RPBE gives GB diffusion of Cu in the Σ5 (310)[001] symmetric tilt GB of fcc Rh (remark: the same calculation in r2SCAN missed its lab check) a vacancy-mediated migration barrier of substitutional Cu on Rh sites along [001], as an Cu–vacancy pair of 0.79 eV and a vacancy-mediated migration barrier of substitutional Cu on Rh sites along [1-30], as an Cu–vacancy pair of 0.84 eV.